Task: estimate the r2SCAN result for BaSrCa2P2O (I4mm) (+0.5% uniaxial strain along [001]).
Answer: strain energy per atom 0.160 meV/atom and uniaxial normal stress (compression negative) 0.411 GPa